Within r2SCAN-D4//ωB97X-D3(BJ), the gas-phase DEA reaction WOBr3 + e⁻ → WOBr2 + Br⁻ (remark: not checked against measurements; a ground state's spin is unsure) is found to have a thermochemical onset at 0 K of 0.03 eV. SiGe (F-43m) with Bi on 3.12% of the Si sites (7.3×10²⁰ cm⁻³) (ordered alloy, periodic array of neutral dopants, at the undoped r2SCAN lattice, site symmetry -43m) was studied in r2SCAN (remark: not checked against measurements), where its mean Bi nearest-neighbour bond length equals 2.674 angstrom, its off-site displacement of the bismuth atom equals 0.00 angstrom and its average bond length of the replaced host atom before doping equals 2.402 angstrom. A surface C atom (bonded to 3 H, and to B of the adsorbate; 2.0 Å below the adsorbate-free surface's top heavy atom) beside reacted BF3 (split into CH3BF2 (with CH3 from the slab, with no bond to the surface) and F (on Si)) on non-crystalline SiO2 carrying 4.1 Si-CH3 terminations per nm² of surface (surface coverage 0.69 nm⁻²) was studied in r2SCAN+rVV10 (remark: one small patch, and a learned potential made the glass; other products may be lower), where its carbon–hydrogen bond length equals 1.09 angstrom and its C–B bond length to the adsorbate equals 1.55 angstrom. Within one-shot HSE06 on r2SCAN+rVV10 orbitals and geometries, an isolated slab with 10 metal-atom layers built from bulk P21/c Hf0.5Zr0.5O2 in the (110) orientation (alternating Hf and Zr planes, bare surfaces) (remark: not checked against measurements) is found to have a specific surface energy (mean of both faces) of 1.45 J/m^2, an energy measured from that of the bulk P21/c monoclinic structure of 344.8 meV per cation and a parent-crystal ΔE vs. bulk monoclinic (P21/c) of 0.1 meV per cation. the transition state of the gas-phase reaction H2O + Si(OH)3(Si(OH)3) → SiH(OH)3 + Si(OH)4 (singlet path; second reactant: a molecular model of an oxygen vacancy, which is an Si-Si bond; surface modeled: silica) was studied in ωB97X-D3(BJ), where its H-O distance (breaking bond) equals 1.00 angstrom, its MBO(H–O) for the breaking bond equals 0.80, its breaking Si-Si bond distance equals 2.80 angstrom, its Mayer bond order (MBO) of the Si–Si bond being broken equals 0.61, its r_H–Si (forming bond) equals 2.33 angstrom and its Mayer bond order of the forming H-Si bond equals 0.19. Within RPBE//r2SCAN+rVV10, the reaction SiMe2(nOct)(NMe2) → C12H28NSi* + H* (by C-H scission; SiMe2(nOct)(NMe2) = (dimethylamino)dimethyl(octyl)silane) on bare Mo(110) (1.54 nm² cell) (remark: r2SCAN+rVV10 missed its lab check on barriers; crowded by its periodic images) is found to have an activation barrier relative to the adsorbed state of 0.65 eV and a TS energy relative to separated reactants of 1.60 eV. Within HSE06 ΔSCF, a Si atom (bonded to 4 Si at 2.34 to 2.39 Å; 0.9 Å into the Si from the interface) in a stack of SiO2/Si(110) stack (remark: atoms' shifts narrowly missed their lab check; one small model of the interface; the frozen core made Si's shifts 12% too large in test molecules) is found to have a Si 2p binding energy shift relative to the average inside the Si layer of -0.20 eV. An In atom (neighbours O at 2.08, 2.09, 2.11, 2.28 and 2.34 Å; nearest metal Zn at 3.04 Å; 4.16 Å from the defect) at an O vacancy (charge +1; the missing O was bonded to 1 In and 3 Zn; nearest metals Zn at 1.5 Å, Zn at 2.1 Å, In at 2.5 Å, Zn at 3.5 Å and Ga at 3.6 Å) in amorphous multicomponent oxide with In, Ga and Zn cations in a mole ratio of 2:1:2 was studied in HSE06 on r2SCAN geometries (remark: not checked against measurements; a learned potential made the glass; it may ionize in a larger cell; this method's Ga and In couplings were 30 to 70% too small in two measured radicals; the isotropic part lacks core polarization; this form is never the stable one in HSE06), where its isotropic hyperfine interaction with the indium-115 nucleus equals 82.8 MHz, its smallest-magnitude principal value of the ¹¹⁵In hyperfine tensor equals 81.6 MHz, its ¹¹⁵In HFCC (intermediate-magnitude principal component) equals 82.4 MHz and its A_max(¹¹⁵In) (hyperfine principal value of largest magnitude) equals 84.3 MHz. N(CH3)2 adsorbed on the Si-terminated (112) surface of tetragonal MoSi2 precovered with Si at 15.7 nm⁻² (A = 1.65 nm²) was studied in r2SCAN+rVV10//rev-vdW-DF2 (remark: the same calculation in rev-vdW-DF2 missed its lab check on clean surfaces; the surface itself rearranges; the layer rearranges into a lower form than its reference; the search may have missed a lower arrangement of the layer; the layer is metastable; the clean surface's cell may differ in width), where its adsorption energy difference from the bare surface (positive if weaker) equals -0.24 eV. Al on W's site at the top of the slip by 1/2[1-11] on (110) in W (Im-3m) was studied in PBEsol on r2SCAN geometries (remark: not checked against measurements), where its E_seg at the site nearest the fault plane, negative for binding equals -0.496 eV. Within r2SCAN, Ti substituting for Si at the coincidence interface of C54 TiSi2(001) with Ru(0001) (one antisite atom per 0.79 nm², matched at 1:3 surface cells, rotated by 29.9°, Ru strained by 2% and 1.4%, with a the shortest axis and c the longest) (remark: this method missed its lab check; an idealized interface, with no sites tried inside the Ru; the conductor would break within itself first) is found to have a ΔW_sep per antisite (Rice–Wang, antisite on the Ru fracture surface, negative if embrittling) of -0.18 eV and a change in the work of separation per area (antisite atom on the Ru fracture surface) of -0.04 J/m². Hf on Mo's site in free-standing monolayer 2H-MoS2 was studied in HSE06 (remark: a lower bound, as the guest's own compounds aren't counted; not checked against measurements), where its neutral-state formation energy at Mo-rich chemical potentials, with hexagonal close-packed hafnium as the Hf source equals -0.07 eV and its neutral-state formation energy at S-rich chemical potentials, with hexagonal close-packed hafnium as the Hf source equals -2.99 eV.